DFT results

| Crystal | Symmetry | System | Method | Coefficient of linear thermal expansion (CLTE) at 300 K from MD simulations using a universal machine-learning potential [ppm/K] |
|---|---|---|---|---|
| Zr3O3N2 | P-1 | temperature: 1200 | PET-MAD, by classical dynamics at 300 K | 4.9 |
| FePtP6 | C2/m | temperature: 1600 | PET-MAD, by classical dynamics at 300 K | 6.5 |
| Al24OsRe23Si24 | No. 38 | temperature: 1200 | PET-MAD, by classical dynamics at 300 K | 8.6 |
| Pt9Sc8Ca2 | No. 166 | temperature: 1200 | PET-MAD, by classical dynamics at 300 K | 14.4 |